## CH3CH2CH2C adsorbate on Ir(211)
rev-vdW-DF2 results
closest C(ads)–Ir(surf) contact: 2.02 Å
max. C-C bond length (adsorbate): 1.54 Å

## adsorbate cyclo[CCCH2CHCCCHCH] on an IrAl(110) slab with Al and Ir both in the terminating layer
rev-vdW-DF2 results
closest C(ads)–Ir(surf) contact: 2.10 Å
closest C(ads)–Al(surf) contact: 2.22 Å
max. C-C bond length (adsorbate): 1.54 Å